Q: What does LC-ωPBE give for a Si dangling bond (backed by two Si and one Ge, a centre of the Pb family) near the interface of SiO2 on Si0.5Ge0.5(001) strained to Si (0.9 Å into the Si0.5Ge0.5 from interface 1, total charge 0, reaction: Si• + NH3 → Si-NH2 + H) (remark: one path at one site in one model; the bonds that change differ from those named; the released atom ends up bonded, not free; may include a change elsewhere in the stack; the products have a lower arrangement; not checked against measurements)?
A: The energy of the final state relative to the neutral dangling bond alone and NH3 in the gas is 0.09 eV.